Calculated properties

Compound  System  Functional  Remark  Shortest O-Ta bond length between adsorbate and surface [Å]
Cr(CO)6 adsorbed on clean cubic TaN(100) (distorted)  coverage 0.65 × 10¹⁴ cm⁻², molecular state  rev-vdW-DF2  the thin slab distorts; the surface is metastable, as it has a lower form; at best metastable, as a reacted form is lower in r2SCAN+rVV10  2.03
O3 adsorbed on bare Ta(110)  coverage 0.81 per nm², reacted: split into 3 × O (on Ta), 2 O-O bonds opened  vdW-DF2  -  2.06